According to r2SCAN, an O atom (bonded to 1 In, 1 Ga and 1 Zn; 3.17 Å from the defect) at an O vacancy holding two H (charge +2; as one H on metal and a hydroxyl; the missing O was bonded to 2 In and 1 Ga; nearest metals Ga at 1.7 Å, In at 2.0 Å, In at 2.4 Å, Ga at 3.3 Å and Zn at 3.8 Å) in reduced-density amorphous InGaZnO4 (ρ = 4.75 g cm⁻³) (remark: not checked against measurements; a learned potential made the glass; without the cell's charged background, about 0.2 eV higher per unit of positive charge; with the core hole its sign may differ) has an initial-state O 1s core-level binding energy shift relative to the O average in the defect-free film of 0.62 eV and an O 1s BE shift (initial state only, same atom, defective minus pristine) of 0.38 eV.